Simulation summary

1. (111) face of TiN with NH filling all positions of the missing next nitrogen layer, surface N atom (bonded to 3 Ti, and to Mo of the adsorbate; 0.1 Å above the adsorbate-free surface's top heavy atom) beside the adsorbed product of the step N-H* + MoO2Cl2 → N-MoO2Cl* + HCl, coverage 1.08 per nm²: r²SCAN+rVV10 (remark: an idealized termination; the product may have lower forms) minimum N–Ti bond length 2.10 Å, N-Ti bond length (max) 2.11 Å, bond length between surface N and adsorbate Mo 1.86 Å